Bi3SbTe6 [P21/m] by G0W0@r2SCAN (with r2SCAN's spin-orbit coupling added) => theoretical direct QP gap (G₀W₀+SOC) 0.64 eV, lowest direct bandgap relative to the fundamental bandgap (one-shot GW with spin-orbit interaction) 0.03 eV
scheelite zirconium orthogermanate by G0W0@r2SCAN (with r2SCAN's spin-orbit coupling added) => theoretical direct QP gap (G₀W₀+SOC) 6.48 eV, lowest direct bandgap relative to the fundamental bandgap (one-shot GW with spin-orbit interaction) 0.16 eV
Al1 As3 In2 [Cmc2$_1$, No. 36] by G0W0@r2SCAN (with r2SCAN's spin-orbit coupling added) => theoretical direct QP gap (G₀W₀+SOC) 1.29 eV, lowest direct bandgap relative to the fundamental bandgap (one-shot GW with spin-orbit interaction) 0.00 eV
In2 Se2 Te1 [I4$_1$md, No. 109] by G0W0@r2SCAN (with r2SCAN's spin-orbit coupling added) => theoretical direct QP gap (G₀W₀+SOC) 2.48 eV, lowest direct bandgap relative to the fundamental bandgap (one-shot GW with spin-orbit interaction) 0.00 eV
Ge1 Pt1 Te1 [Pca2$_1$, No. 29] by G0W0@r2SCAN (with r2SCAN's spin-orbit coupling added) => theoretical direct QP gap (G₀W₀+SOC) 0.69 eV, lowest direct bandgap relative to the fundamental bandgap (one-shot GW with spin-orbit interaction) 0.29 eV
S1 Sb2 Se2 [P$\bar{3}$m1, No. 164] by G0W0@r2SCAN (with r2SCAN's spin-orbit coupling added) => theoretical direct QP gap (G₀W₀+SOC) 0.30 eV, lowest direct bandgap relative to the fundamental bandgap (one-shot GW with spin-orbit interaction) 0.00 eV
S2 Sb2 Te1 [Pnma, No. 62] by G0W0@r2SCAN (with r2SCAN's spin-orbit coupling added) => theoretical direct QP gap (G₀W₀+SOC) 1.75 eV, lowest direct bandgap relative to the fundamental bandgap (one-shot GW with spin-orbit interaction) 0.04 eV
As1 Ba1 Li1 [P$\bar{6}$m2, No. 187] by G0W0@r2SCAN (with r2SCAN's spin-orbit coupling added) => theoretical direct QP gap (G₀W₀+SOC) 1.41 eV, lowest direct bandgap relative to the fundamental bandgap (one-shot GW with spin-orbit interaction) 0.00 eV